formula & observed & method & remark & m$_{spin}$(Er) [Bohr magnetons] \\
\hline
hcp Er & ordered moment = 9 μB (hcp, for Er, neutron diffraction) & LDA & 4f moments left out & 0.00 \\